| compound | space group | theory | result | lab value |
|---|---|---|---|---|
| cubic WFeSi | F-43m | r²SCAN+rVV10 | density ρ 10.68 g/cc; energy above the convex hull of competing phases 119 meV/atom; atomisation energy per atom 6.21 eV per atom | - |
| hexagonal silver titanate | P63/mcm | r²SCAN+U | density ρ 6.44 g/cc; energy above the convex hull of competing phases 13 meV/atom | - |
| orthorhombic MgNiAl2 | Cmcm | r²SCAN | density ρ 3.66 g/cc; energy above the convex hull of competing phases 39 meV/atom; atomisation energy per atom 3.76 eV per atom; N(E_F) 0.33 per eV per atom | - |
| Co4Ni8Ga | C2/m | r²SCAN | density ρ 9.20 g/cc; energy above the convex hull of competing phases 38 meV/atom; atomisation energy per atom 4.60 eV per atom; N(E_F) 0.77 per eV per atom | - |
| rhombohedral ordered CeTa1.5Nb1.5S6 | R32 | r²SCAN | density ρ 5.83 g/cc; energy above the convex hull of competing phases -3 meV/atom; atomisation energy per atom 5.94 eV per atom | - |
| monoclinic Sc6C2O2N | C2/m | r²SCAN | density ρ 3.93 g/cc; energy above the convex hull of competing phases 50 meV/atom; atomisation energy per atom 6.45 eV per atom | - |
| tetragonal SrCuPF | P4/nmm | r²SCAN | density ρ 4.88 g/cc; energy above the convex hull of competing phases 35 meV/atom; atomisation energy per atom 4.47 eV per atom; N(E_F) 0.33 per eV per atom | - |
| Mg9Zn3N8 | P4/mmm | r²SCAN | density ρ 2.72 g/cc; energy above the convex hull of competing phases 54 meV/atom; atomisation energy per atom 3.59 eV per atom | - |
| cubic boron nitride | - | r²SCAN | density ρ 3.50 g/cc; energy above the convex hull of competing phases 73 meV/atom; atomisation energy per atom 6.77 eV per atom | density = 3.5 g/cm³ (cubic, 298 K), cohesive energy = 309 kcal/mol (cubic, four-coordinate structure) |
| HfMoB4 | P6/mmm | r²SCAN | density ρ 9.48 g/cc; energy above the convex hull of competing phases 102 meV/atom; atomisation energy per atom 6.78 eV per atom; N(E_F) 0.35 per eV per atom | - |
| monoclinic Ge4Si5O18 | C2/c | r²SCAN | density ρ 3.41 g/cc; energy above the convex hull of competing phases 33 meV/atom; atomisation energy per atom 5.79 eV per atom | - |
| tetragonal Zr5SnTe2 | I4/mcm | r²SCAN+rVV10 | density ρ 7.84 g/cc; energy above the convex hull of competing phases 68 meV/atom; atomisation energy per atom 5.48 eV per atom; N(E_F) 0.91 per eV per atom | - |
| TiW5Re2 | R-3m | r²SCAN | density ρ 17.90 g/cc; energy above the convex hull of competing phases 38 meV/atom; atomisation energy per atom 7.61 eV per atom; N(E_F) 0.41 per eV per atom | - |
| NH4LiSeO4 | Pna21 | r²SCAN | density ρ 2.40 g/cc; energy above the convex hull of competing phases 144 meV/atom; atomisation energy per atom 3.64 eV per atom | - |
| La6Al16Sn16Sb21 | P-3m1 | r²SCAN | density ρ 5.04 g/cc; energy above the convex hull of competing phases 36 meV/atom; atomisation energy per atom 3.58 eV per atom; N(E_F) 0.09 per eV per atom | - |
| tetragonal Hf2(CN2)F6 | P4/mbm | r²SCAN | density ρ 5.05 g/cc; energy above the convex hull of competing phases 32 meV/atom; atomisation energy per atom 6.16 eV per atom | - |
| orthorhombic Zn2PN3 | Cmc21 | r²SCAN | density ρ 5.40 g/cc; energy above the convex hull of competing phases -202 meV/atom; atomisation energy per atom 4.00 eV per atom | - |
| triclinic Ga7Ti2V7O32 | P1 | r²SCAN | density ρ 5.12 g/cc; energy above the convex hull of competing phases 40 meV/atom; atomisation energy per atom 5.60 eV per atom | - |
| monoclinic NaAgGaAlO4 | P21 | r²SCAN+rVV10 | density ρ 4.74 g/cc; energy above the convex hull of competing phases 63 meV/atom; atomisation energy per atom 4.91 eV per atom | - |
| monoclinic Hf3TaWReB4 | Pm | r²SCAN | density ρ 14.62 g/cc; energy above the convex hull of competing phases 30 meV/atom; atomisation energy per atom 7.48 eV per atom; N(E_F) 0.24 per eV per atom | - |
| rhombohedral AlSiTe3 | R-3 | rev-vdW-DF2 | density ρ 5.03 g/cc; energy above the convex hull of competing phases -35 meV/atom | - |
| cubic KBi3 | Pm-3m | r²SCAN+rVV10 | density ρ 8.82 g/cc; energy above the convex hull of competing phases 118 meV/atom; atomisation energy per atom 2.29 eV per atom; N(E_F) 0.64 per eV per atom | - |
| tetragonal ordered Mg0.25Hg0.5Cd0.25Se | I-42m | r²SCAN+rVV10 | density ρ 6.32 g/cc; energy above the convex hull of competing phases 28 meV/atom; atomisation energy per atom 2.58 eV per atom | - |
| TlCuCd2Sb2S6 | I-42m | r²SCAN | density ρ 5.08 g/cc; energy above the convex hull of competing phases 14 meV/atom; atomisation energy per atom 3.07 eV per atom | - |